First-principles data

Zn_Mo in free-standing monolayer 2H-MoS$_2$
functional: r²SCAN+rVV10
remark: such values missed their lab check
transition level above valence band (+1/0): 0.07 eV
transition level below conduction band (+1/0): 1.70 eV
transition level relative to the vacuum level (+1/0): -6.09 eV
transition level above valence band (0/-1): 0.94 eV
transition level below conduction band (0/-1): 0.82 eV
transition level relative to the vacuum level (0/-1): -5.22 eV

aluminum (100) surface, bare before adsorption, with 18.9 × 10¹⁴ O atoms/cm² adsorbed, removal of one surface atom as AlO(g), lateral cell area of 1.27 nm²
functional: rev-vdW-DF2//r²SCAN+rVV10
remark: not checked against measurements; a rebuilt layer, which a real surface needn't reach; an upper bound
removal energy (at the easiest site found, with any ligands taken from the surface): 6.02 eV

(110) facet of IrAl, Al/Ir-terminated, with adsorbed CH$_3$CH(CH$_2$)CH$_3$, simulation cell of 1.02 nm² in the surface plane
functional: rev-vdW-DF2
remark: not checked against measurements
mean formation energy per adsorbate (1.0 per nm², against CH4(g) and H2(g)): 2.08 eV
mean formation energy per adsorbate (2.0 per nm², against CH4(g) and H2(g)): 2.00 eV
mean formation energy per adsorbate (2.9 per nm², against CH4(g) and H2(g)): 2.00 eV
mean formation energy per adsorbate (3.9 per nm², against CH4(g) and H2(g)): 1.97 eV
mean formation energy per adsorbate (4.9 per nm², against CH4(g) and H2(g)): 2.28 eV
mean formation energy per adsorbate (5.9 per nm², against CH4(g) and H2(g)): 2.77 eV

amorphous In-Ga-Zn oxide (In:Ga:Zn = 3:1:1), O atom (bonded to 4 In; 2.65 Å from the defect) at an O vacancy holding two H (charge +2; as one H on metal and a hydroxyl; the missing O was bonded to 1 In and 3 Zn; nearest metals In at 2.0 Å, Zn at 2.1 Å, Zn at 2.3 Å, Zn at 2.8 Å and Zn at 3.1 Å)
functional: DFT-r2SCAN
remark: not checked against measurements; a learned potential made the glass; without the cell's charged background, about 0.2 eV higher per unit of positive charge; with the core hole its sign may differ
initial-state O 1s binding-energy shift (relative to its element's mean in the defect-free film): 0.52 eV
initial-state O 1s binding-energy shift (relative to the same atom without the defect): 0.16 eV

the reaction Si(CH3)2(OC(CH3)(CHC(CH3)(O)))* → acac* + Si(CH3)2* on Co(0001), acac: acetylacetonate
functional: harmonic transition-state theory on optB88-vdW//rev-vdW-DF2
remark: the same calculation in rev-vdW-DF2 missed its lab check on barriers
log10 of the forward rate constant in s⁻¹ (200 °C): 5.4
log10 of the forward rate constant in s⁻¹ (300 °C): 6.8
log10 of the forward rate constant in s⁻¹ (400 °C): 7.8
log10 of the backward rate constant in s⁻¹ (300 °C, per site at unit coverages): 7.7

the gas-phase dissociative ionization e⁻ + Ga(CF3) → Ga⁺ + CF3 + 2 e⁻
functional: B2GP-PLYP-D3(BJ)//ωB97X-D3(BJ)
remark: not checked against measurements
thermochemical threshold energy at 0 K: 8.70 eV

hydroxylated monoclinic ZrO$_2$(-111) surface (4.5 bridging OH/nm²), Cl atom (bonded to O and Zr of the surface; accepting an H bond from O) of reacted Cl2 (split into Cl (on Zr) and ClHO (with OH from the slab, on Zr)), θ = 0.75 nm⁻²
functional: r²SCAN on r²SCAN+rVV10 geometries
remark: other products may be lower
Bader charge of Cl (ground state): 0.14 e

the reaction RuCp(CO)2* → RuCp(CO)* + CO* on Ru(10-11)
functional: rev-vdW-DF2
remark: this method puts whole depositions too far uphill
reaction energy (each species adsorbed separately): -0.38 eV

single Rh atom adsorbed on the pristine β-Si$_3$N$_4$(0001) surface, unreacted adsorbed state
functional: DFT-PBEsol
remark: the same calculation in r2SCAN+rVV10 missed its lab check; the surface is metastable, as it has a lower form
binding energy against the free atom (positive if bound): 5.88 eV

BaPdSi3 (I4mm), r2SCAN structure
functional: DFT-r2SCAN
ballistic conductance per area (across the (001) plane): 0.342 ×10¹⁵ S/m²
ballistic conductance per area (across the (100) plane): 0.535 ×10¹⁵ S/m²
ballistic conductance per area (across the (110) plane): 0.542 ×10¹⁵ S/m²
ballistic conductance per area (across the (101) plane): 0.517 ×10¹⁵ S/m²
ballistic conductance per area (across the (111) plane): 0.531 ×10¹⁵ S/m²

gas-phase dissociation SnCl3(SMe)⁺ → SnCl3⁺ + SMe
functional: ωB97M-V//ωB97X-D3(BJ)
remark: not checked against measurements
dissociation energy at 0 K: 2.05 eV

a shorted capacitor of tetragonal (P4mm) PbTiO3 (001) between Pt(001) electrodes, 17 cation planes thick, ending in TiO2, fcc Pt strained to fit the film, abrupt single-domain model, with Zr in place of all the outermost cations at its top interface
functional: r²SCAN+rVV10
remark: not checked against measurements
energy difference between the polarities (polarized up minus down): -1.13 J/m²
voltage on the top electrode that makes both polarities equally stable (to first order): 0.58 V

InGaZnO4 (P2/m), N on O's site next to a vacancy of O, with its cations ordered, on the O site with 2 Ga + 2 Zn neighbours at a mean 1.99 Å and the O site with 2 Ga + 2 Zn neighbours at a mean 1.99 Å, net spin 1 μB at charge +2 and 0 μB at charge +1, in a metastable form at charge +2
functional: DFT-HSE06
remark: the pair isn't bound at some charges; such values missed their lab check
relaxation energy (charge +2, from the geometry of charge +1): 0.83 eV
Huang Rhys factor (charge +2, from the geometry of charge +1): 25
effective phonon energy (charge +2, along the +2/+1 configuration coordinate): 27 meV
relaxation energy (charge +1, from the geometry of charge +2): 1.01 eV
Huang Rhys factor (charge +1, from the geometry of charge +2): 27
effective phonon energy (charge +1, along the +2/+1 configuration coordinate): 32 meV

clean RuAl(110) surface with an adsorbed Ir_4 cluster, most stable isomer lying flat on the surface
functional: DFT-PBEsol
shortest Ir-Ir distance within the cluster: 2.42 Å
shortest distance to a surface Al atom: 2.43 Å
net Bader charge on the cluster: -1.94 e
net Hirshfeld spin moment on the cluster: 0.0 μB
adhesion energy against the free cluster frozen in this shape (positive if bound): 14.48 eV

a free-standing (111) film of 3 cation layers cut from polar orthorhombic (Pca21) HfO2, polar axis c, with 1 × (OH⁻ added on the positive face and H⁺ added on the negative face) per 45 Å² cell
functional: one-shot HSE06 on r²SCAN+rVV10 orbitals and geometries
remark: not checked against measurements; sensitive to the arrangement of H; the k-mesh can miss a band edge
ionisation energy (polarization's positive face): 7.27 eV
ionisation energy (polarization's negative face): 6.89 eV
electron affinity (polarization's positive face): 1.62 eV
electron affinity (polarization's negative face): 1.23 eV
theoretical band gap (counting any surface states): 5.66 eV

TS1 for Si–O bond cleavage in Si(OSiH$_3$)$_2$(OH)-OSiH$_3$ (SiO$_2$ cluster model) by aqueous H$_2$F$_3$⁻, 3 further explicit waters, etchant at 1 mol/L, associative path; at this point: Si-F forms and 2 H transfers
functional: ωB97M-V/SMD//B3LYP-D4
Si-O Wiberg bond order (bond to the leaving group): 0.60
intrinsic atomic orbital charge on the central Si: 1.89 e
intrinsic atomic orbital charge on the leaving O: -1.01 e
Si-F Wiberg bond order (forming bond): 0.24

diamond cubic Si (Fd-3m), Sb on Si's site next to interstitial O, charge +1, atom: Si with 1 O at 1.60 Å, 2 Si at 2.31 Å and 1 Sb at 2.55 Å, 1.6 Å from the defect
functional: PBEsol ΔSCF on r²SCAN geometries
remark: such values missed their lab check; one k-point can split like atoms by about 0.3 eV; the frozen core may make Si's shifts 10 to 20% too large
core-level Si 2p binding-energy shift (relative to the perfect crystal): 1.07 eV

isolated neutral Cl–Ta diatomic system, lowest potential curve found, separated-atom asymptote set to zero
functional: scalar-relativistic CCSD(T)
remark: not checked against measurements; lacks spin-orbit coupling, which matters here
interaction energy (1 Å apart): 130.5 eV
interaction energy (1.1 Å apart): 84.60 eV
interaction energy (1.2 Å apart): 54.36 eV
interaction energy (1.3 Å apart): 34.02 eV
interaction energy (1.4 Å apart): 20.66 eV
interaction energy (1.5 Å apart): 11.68 eV

wurtzite AlN (P63mc), K on Al's site, charge -2, no free-carrier scattering, 1e20 defects/cm³, averaged over directions
functional: r²SCAN + T-matrix and Boltzmann transport
remark: this method missed its lab check on dopants that give free carriers
lattice thermal conductivity at 300 K (with only the defect's mass change): 302 W/(m K)

the second intermediate in the aqueous cleavage of the Ge-O bond of Ge(OH)3-OGe(OH)3 (a cluster model of GeO2) by HF with H3O⁺, 3 further explicit waters, etchant at 1 mol/L, its parts already together, associative path; at this point: adduct
functional: B3LYP-D4/C-PCM
Ge-O distance (bond to the leaving group): 2.016 Å
Ge-F distance (new bond): 1.820 Å
angle between the new bond and the bond to the leaving group: 178 degrees

carbon at the coincidence interface joining Ru(0001) to bcc Ta(110), Γ = 1/0.76 atoms/nm², 6:5 interface supercell, twisted by 19.5°, Ta lattice strained 0.2% and -1.8%
functional: DFT-r2SCAN
remark: not checked against measurements; an idealized interface, with no sites tried inside the Ta; the conductor would break within itself first
free-surface segregation energy from an interstitial site in bulk Ru (negative if bound) (solute on the Ta fracture surface): -2.96 eV

gas-phase dissociative ionization e⁻ + BCl2(NEtMe) → BCl(NEtMe)⁺ + Cl + 2 e⁻
functional: CCSD(T)//ωB97X-D3(BJ)
remark: not checked against measurements
thermochemical threshold energy at 0 K: 11.42 eV

α-Al2O3 (R-3c), F on O's site next to N on O's site, charge 0, C1 symmetry, local vibrational mode: the only one
functional: DFT-r2SCAN
share of the mode's kinetic energy (on the defect's N): 0.73
share of the mode's kinetic energy (on an Al 1.83 Å from the defect's N): 0.07
share of the mode's kinetic energy (on an Al 1.87 Å from the defect's N): 0.02
angle of the motion from the c axis (for the defect's N): 46 degrees

vapor-phase SiH$_2$ insertion into a bond of WF$_6$ producing W(SiH$_2$F)F$_5$
functional: transition-state theory with Eckart tunneling on ωB97M-V//ωB97X-D3(BJ)
remark: this method missed its lab check on rates; may be far slower at low pressure
log10 of the reaction probability per collision (100 °C, high-pressure limit): -5.3
log10 of the reaction probability per collision (200 °C, high-pressure limit): -4.9
log10 of the reaction probability per collision (300 °C, high-pressure limit): -4.6
log10 of the reaction probability per collision (400 °C, high-pressure limit): -4.3

CHOH(a) → CH(a) + OH(a) at the Si-terminated MoSi$_2$(112) surface, tetragonal polymorph
functional: rev-vdW-DF2
remark: not checked against measurements; the surface itself rearranges
reaction energy (each species adsorbed separately): -1.89 eV

bare Mo(110), bis(ethylcyclopentadienyl)ruthenium adsorbed on a full inhibitor layer of 3-hexyne (bound by hexyne → C6H9* + ½ H2; 3.3 per nm²), less one molecule per cell,, 1.54 nm² cell
functional: rev-vdW-DF2//r²SCAN+rVV10
remark: not checked against measurements
molecular adsorption energy (negative if bound): -0.62 eV

amorphous Ga2O3, O atom (bonded to 3 Ga; 1.56 Å from the defect) at an O vacancy holding two H (charge +2; as one H on metal and a hydroxyl; the missing O was bonded to 4 Ga; nearest metals Ga at 1.8 Å, Ga at 2.1 Å, Ga at 2.2 Å, Ga at 2.4 Å and Ga at 3.3 Å)
functional: DFT-r2SCAN
remark: not checked against measurements; a learned potential made the glass; without the cell's charged background, about 0.2 eV higher per unit of positive charge; with the core hole its sign may differ
initial-state O 1s binding-energy shift (relative to its element's mean in the defect-free film): 0.46 eV
initial-state O 1s binding-energy shift (relative to the same atom without the defect): 0.63 eV

electron-induced dipolar dissociation of gaseous MgBr(OH) into Br⁻ and Mg(OH)⁺
functional: ωB97M-V//ωB97X-D3(BJ)
remark: not checked against measurements
thermochemical threshold energy at 0 K: 8.28 eV

4H-SiC (P63mc), Zn on C's site, 4H polytype, hexagonal (h) C site, charge +1, 3 unpaired electrons, no free-carrier scattering, 1e20 defects/cm³
functional: PBEsol (partly with r²SCAN force constants) + T-matrix and Boltzmann transport
remark: the same calculation in r2SCAN missed its lab check on dopants that give free carriers; leaves out scattering by the defect's spin or reorientation; from a small supercell, whose images affect the defect strongly
mean phonon-defect scattering rate from the mass change alone (2 THz): 0.34 ns⁻¹
mean phonon-defect scattering rate from the mass change alone (3 THz): 2.1 ns⁻¹
mean phonon-defect scattering rate from the mass change alone (4 THz): 9.7 ns⁻¹
mean phonon-defect scattering rate from the mass change alone (6 THz): 150 ns⁻¹
mean phonon-defect scattering rate from the mass change alone (8 THz): 92 ns⁻¹
mean phonon-defect scattering rate from the mass change alone (12 THz): 59 ns⁻¹

bulk tetragonal (P4mm) PbZr0.5Ti0.5O3, ordered alloy, stress-free
functional: HSE06 on r²SCAN+rVV10 geometries
remark: not checked against measurements
theoretical band gap: 3.53 eV

adsorbate-free c(4×4)β AlAs(001), reaction 2 As (top layer) → As2(g) + a dimer vacancy (desorption of a group V dimer) at the two atoms of one dimer (bare As and bare As), dimer in the middle position of its block, in-plane cell area 1.28 nm²
functional: rev-vdW-DF2//r²SCAN+rVV10
remark: not checked against measurements; for the first to leave a perfect terrace
reaction energy (to the separated products): 4.18 eV

gaseous MoCl5(SMe2)⁻, triplet, anion of: pentachloro(dimethyl sulfide)molybdenum
functional: ωB97M-V//ωB97X-D3(BJ)
remark: the singlet is spin-contaminated, so the true gap is probably about twice this
electronic energy of the singlet relative to the triplet: 0.34 eV